Calculated properties

r²SCAN with semicore states run on amorphous InGaZnO4 quenched at 3 K/ps, O atom (bonded to 1 In and 2 Zn at 1.89 to 2.09 Å), defect-free, quenched sample 1 (remark: such values missed their lab check; a learned potential made the glass) finished: quadrupole coupling C_Q of ¹⁷O = 3.50 MHz